Computed values

gaseous Ti(SiMe3)(OMe)3, name: trimethoxo(trimethylsilyl)titanium by ωB97M-V without VV10//ωB97X-D3(BJ) (remark: not checked against measurements) -> static electronic polarizability (αxx + αyy + αzz)/3 24.1 Å^3
h-BN (P63/mmc), vacancy of N, net spin 0 μB at charge +1 and 1 μB at charge 0 by DFT-r2SCAN -> generalised configuration coordinate offset ΔQ between the +1 and 0 charge states 1.81 amu^½ Å, maximum atomic displacement between charge states +1 and 0 0.27 Å
pristine surface of amorphous Al2O3, O atom (bonded to H and C, and to Al of the surface) of intact adsorbed EtOH, θ = 0.90 nm⁻² by r2SCAN ΔSCF on r2SCAN+rVV10 geometries (remark: one small patch, and a learned potential made the glass; at best metastable, as a reacted form is lower) -> O 1s binding energy (referenced to the vacuum level of the adsorbate-free surface, calibrated to one measured line) 540.52 eV, O 1s core-level shift with respect to the substrate line 3.65 eV, initial-state contribution to the O 1s core-level shift relative to the substrate peak 2.70 eV, final-state contribution to the O 1s core-level shift relative to the substrate peak 0.95 eV
a-SiO2 terminated by OH at an areal density of 4.1 nm⁻², band of the O-H stretch of OH bonded to Si (2 modes per cell) at the reacting site before the step O-H* + O-Ru(C5H5)* → (O)2Ru* + CpH (earlier: RuCp2 binds at O-H and loses Cp as CpH), A_cell = 1.5 nm² by r2SCAN+rVV10 (remark: such values missed their lab check in r2SCAN+rVV10; one small patch, and a learned potential made the glass) -> harmonic vibrational frequency of the band's lowest mode 3839 cm^-1, upper end of the band's harmonic frequency range 3845 cm^-1
gallium zinc oxide (amorphous, 1 Ga per 1 Zn), Ga atom (neighbours O at 1.86, 1.90 and 1.91 Å; H at 1.56 Å; nearest metal Ga at 2.93 Å; 1.56 Å from the defect) at an O vacancy holding one H (charge -1; as H on metal; the missing O was bonded to 1 Ga and 3 Zn; nearest metals Ga at 1.8 Å, Zn at 2.6 Å, Zn at 2.6 Å, Zn at 2.7 Å and Ga at 2.8 Å) by DFT-r2SCAN (remark: not checked against measurements; a learned potential made the glass; metals trap two of the electrons; includes a lasting rearrangement of the glass; without the cell's charged background, about 0.2 eV higher per unit of positive charge; with the core hole its sign may differ) -> Ga 1s XPS binding energy shift (initial-state approximation) referenced to the mean of all Ga sites in the defect-free film 0.62 eV, initial-state Ga 1s core-level binding energy shift relative to the same atom in the defect-free structure 0.40 eV
niobium phosphide (NbP) (#109), freestanding NW (wire axis ∥ [100], D = 1.21 nm), 24 atoms per unit cell, composition Nb12P12, T = 300 K, transport along the wire axis by DFT-r2SCAN (remark: not checked against measurements; magnetic here, unlike the bulk, perhaps spuriously; functionals differ widely on its moments; another spin state competes) -> G_ball 5.00 G₀, Sharvin conductance per unit area 0.336 ×10¹⁵ S/m², ballistic G/A as a fraction of the bulk value 5.57, CRTA conductivity divided by the bulk value at identical τ 3.16, ballistic conductance fraction max(G↑, G↓)/(G↑ + G↓) 59 %
(Sr, W) co-doped monoclinic ZrO2 (P21/c) with 6.25% Sr and 6.25% W on the cation sites, relaxed lattice parameters and positions (zero stress), one Zr28Sr2W2O64 SQS, no configurational averaging by DFT-PBEsol (remark: not checked against measurements) -> smallest pseudocubic lattice constant 5.151 Å, intermediate pseudocubic lattice parameter 5.235 Å, longest edge of the pseudocubic cell 5.303 Å
zinc-blende indium phosphide (#216), Tc replacing In (TcIn), spin-polarized, total moment 1 μB at charge state +1 and 0 μB at charge state 0 by DFT-r2SCAN (remark: such barriers missed their lab check, and real ones can be far lower) -> classical barrier for electron capture at charge state +1 (configuration-coordinate diagram) 1.18 eV, Eb (Marcus), electron capture, q = +1 1.36 eV, height of the crossing point above the initial-state minimum in the configuration coordinate diagram, hole capture at q = 0 0.10 eV, Marcus-theory energy barrier to hole capture, initial charge 0 0.09 eV